Calculated properties

At the LAK on r2SCAN geometries level, an O atom (neighbours Ga at 1.81 Å (which has 2 O), Zn at 1.95 Å (4 O), Zn at 1.96 Å (4 O); 2.84 Å from the defect) at an O vacancy holding one H (charge -1; as H on metal; the missing O was bonded to 2 Ga and 1 Zn; nearest metals Ga at 1.7 Å, Ga at 1.8 Å, Zn at 3.1 Å, Zn at 3.3 Å and In at 3.4 Å) in reduced-density amorphous InGaZnO<sub>4</sub> (ρ = 5.24 g cm⁻³) (remark: such values missed their lab check; a learned potential made the glass; metals trap two of the electrons, and in HSE06 such forms are almost never as stable as charge +1) shows a quadrupole coupling C_Q of ¹⁷O of -3.87 MHz and a field-gradient asymmetry η of 0.61.